calcium magnesium oxide (Ca6Mg2O) (No. 225), (111) surface, 5.8 Å slab; PBEsol; calculated band gap 0.00 eV
ordered HgS0.5Se0.5(110) surface (No. 122), 10.6 Å slab; TASK; ionization energy 5.60 eV
Ta-Cu compound TaCu (No. 129); PET-MAD-S 1.6 (machine-learned potential) (remark: without LO-TO splitting); highest zone-center phonon 229 cm⁻¹
palladium gold phosphide (Pd3AuP8) (No. 148); PBEsol; density of states within about 0.4 eV of the Fermi level 0.356 states/eV per atom; shear modulus (Hill average) 72.39 GPa; Young's modulus (Hill average) 187.3 GPa; elastic constant C11 239.3 GPa; elastic constant C12 96.54 GPa; elastic constant C13 116.1 GPa
BaAg2BSe4(100) surface (No. 121), 17.0 Å slab; HISS (remark: doubtful: it includes the strain energy of another functional's geometry); surface energy 0.39 J/m²
Y2PtGa2 (C2/m); r2SCAN; volume 21.4 Å³ per atom
V-Mn-Co compound V3Mn2Co (No. 123); PBEsol (remark: without LO-TO splitting); highest zone-center phonon 335 cm⁻¹
Sn3GeSi6 (Cm); r2SCAN; calculated gap between filled and empty levels 0.086 eV
ordered Hf0.25Ti0.75O2 (No. 8), Sb_Ti center (site 2 of 3), 1 of 9 replaced; PBEsol; net spin moment of the cell 0.997 μB; largest spin moment on one atom 0.081 μB
barium cobalt gold phosphide (BaCoAuP) (No. 129), (100) surface, 3.8 Å slab; HSE06 (remark: doubtful: a missing or small moment may come from starting with too little spin, or none); largest spin moment on one atom 0.000 μB
ordered W0.5Mo0.5Ge2(010) surface (No. 65), 16.4 Å slab; HSE06; density of states within about 0.2 eV of the Fermi level 0.256 states/eV per atom
molybdenum iridium nickel germanide (Mo2IrNiGe2) (No. 115), (001) surface, 12.6 Å slab; HSE06; work function 4.15 eV
titanium rhodium silicide (Ti2RhSi2) (No. 127), (100) surface, 12.2 Å slab; r2SCAN; density of states within about 0.2 eV of the Fermi level 0.528 states/eV per atom
Ga5AlAs5Sb (No. 6), F_i⁰ center, supercell of 24 atoms; r2SCAN; largest shift of a host atom 0.462 Å
titanium niobium aluminum nitride (Ti3NbAl2N2) (No. 156); r2SCAN; density of states within about 0.4 eV of the Fermi level 0.416 states/eV per atom
Ti-Co-Al compound TiCo2Al (No. 44), (100) surface, 4.6 Å slab; r2SCAN (remark: doubtful: it includes the strain energy of another functional's geometry); surface energy 2.36 J/m²